First-principles data

Pt$_2$CdSi (space group Pmmn) | r2SCAN | EFG V$_{zz}$ (Cd) -8.22 ×10²¹ V/m² | η$_Q$(Cd) 0.41 | EFG V$_{zz}$ (Si) 1.50 ×10²¹ V/m² | η$_Q$(Si) 0.98
rhombohedral FeLa$_{2}$O$_{6}$Sn (space group No. 148) | r2SCAN+U | EFG V$_{zz}$ (Sn) 2.03 ×10²¹ V/m² | η$_Q$(Sn) 0.03 | EFG V$_{zz}$ (O) 4.99 ×10²¹ V/m² | η$_Q$(O) 0.32 | modulus of the oxygen nuclear quadrupole coupling e²Qq/h 3.09 MHz | highest zero-field quadrupole resonance frequency of the O nuclei 0.908 MHz